Within DFT-r2SCAN, H-type La₂Si₂O₇ (-1.5% axial strain in the [010] direction) is found to have an εs of 13.8. Ca₆SO₂F₆ (space group P3̄1m) was studied in r²SCAN+D3(BJ)-ATM, where its εs equals 12.7. Within DFT-r2SCAN, dolomite CaMgC₂O₆ (space group R3̄) is found to have an εs of 7.5. In experiments on CaMgC2O6 (R-3), the static permittivity is 8 (dolomite). Within DFT-PBEsol, high quartz (SiO₂) is found to have an εs of 4.6. As measured, SiO2 (amorphous, vitreous silica) has a static permittivity of 3.8 (293 K).